Calculated properties

According to r2SCAN+U, Mg3FeO4 (C2/m, no. 12) has a formation energy relative to the convex hull of 13 meV/atom and a calculated density of 4.19 g/cm³.